* CoGe2NiZr2 [#115]: BLYP (remark: doubtful: it includes the strain energy of another functional's geometry) alloy formation enthalpy from the P4/nmm parent compounds ZrCoGe and ZrNiGe 10.70 meV atom⁻¹